Calculated properties

Within DFT (PBEsol), Mo replacing vanadium in Ag3VSe4 (Pmn2_1, orthorhombic) (sublattice concentration 1/4) is found to have a computed widest gap near the Fermi level of 0.217 eV and a computed gap between filled and empty levels of 0.000 eV.

Ba4BO7 (P1) (far pair) was studied in r2SCAN+D4 (remark: doubtful: the cell, or its vacuum, may be too small for this result), where its interaction energy of the pair (negative for attraction) equals -0.657 eV.

A sheet of Ge3AsP2 (C2/m, monoclinic) (2L) was studied in HSE06+D3(BJ), where its computed smallest direct gap equals 1.862 eV.

A (001)-oriented surface of monoclinic wolframite-type copper tungstate (t_film = 10.0 Å) was studied in r2SCAN meta-GGA (remark: not the ground state), where its surface energy equals 1.0 J/m².

A (100)-oriented surface of La3Zn2Ga (Cmmm, orthorhombic) (t_film = 7.8 Å) was studied in r2SCAN meta-GGA (remark: doubtful), where its density of states within about 0.2 eV of the Fermi level equals 0.727 states/eV per atom.

Within DFT (PBEsol), Zr4AlAs (P4/mcc, tetragonal) (remark: without LO-TO splitting) is found to have a highest zone-center phonon frequency of 357 cm⁻¹.

Within PET-OMAD-S (machine-learned potential), a neutral vacancy on the Sn sublattice (next to 1 Ag and 6 Au) in Au5Ag3In6Sn2 (Pmm2, orthorhombic) (32 atoms per supercell, pure elements as reference) is found to have a formation energy of 1.0 eV.

Within HSE03, the (10-10) surface of Mg2FeGa3 (P63/mmc) (9.0 Å film) (remark: doubtful) is found to have a work function of 3.8 eV.

Mn2Fe3Pd3Ni2 (P4mm, tetragonal) was studied in DFT (PBEsol) (remark: not the ground state; without LO-TO splitting), where its highest zone-center phonon frequency equals 274 cm⁻¹.

Within r2SCAN meta-GGA, a neutral vacancy on the Al sublattice (4-fold site) in SrAl (Cmcm, orthorhombic) (supercell size: 32 atoms) is found to have a mean outward shift of the defect site's first shell of neighbours of 0.089 Å and a largest shift of a host atom of 0.253 Å.

ordered Al2Ge0.5Si0.5O5 (Amm2, orthorhombic) was studied in HSE12, where its computed widest gap near the Fermi level equals 7.175 eV and its computed gap between filled and empty levels equals 7.175 eV.

Within PBEsol+DMFT, Mo substituting for Ge in clinopyroxene MgGeO3 (C2/c) (1 in 8) is found to have a largest lasting moment of a d shell in the paramagnet of 1.788 μB and a largest instantaneous moment of a d shell of 2.141 μB.

Within DFT (PBEsol), TaNb3Mo (P-1, triclinic) is found to have a volume of 17 Å³ per atom.

Within PET-OMat-S (machine-learned potential), a (10-10)-oriented surface of MAX-phase Ti2GaN (t_film = 5.2 Å) is found to have a surface energy of 2.1 J/m².

Within DFT (PBEsol), ordered Ga0.5Al0.5Cl2 (P2_1/c, monoclinic) is found to have a formation energy of -1.3 eV per atom.

A (010)-oriented surface of Tl2HfSe3 (P2_1/m, monoclinic) (t_film = 4.0 Å) was studied in HISS, where its computed band gap equals 3.1 eV.